Calculated properties

Q: What does PBEsol give for a Bi substitutional on Sn (Bi_{Sn}) in SnAuBa (P63/mmc) (1 in 8)?
A: The substitution energy E_sub is -0.36 eV.

Task: estimate the r2SCAN result for Na substituting for Nb (site 2 of 2) in monoclinic NbTe2 (C2/m) (1 in 9).
Answer: substitution energy E_sub 1.66 eV